Task: estimate the HSE06 result for CdO<sub>8</sub>SnZn<sub>5</sub> in Immm, No. 71 (remark: doubtful: the cell and its end members may not have kept one structure).
Answer: enthalpy of mixing ΔH<sub>mix</sub> from the Fm-3m end members Cd<sub>6</sub>SnO<sub>8</sub> and Zn<sub>6</sub>SnO<sub>8</sub> 27.05 meV atom⁻¹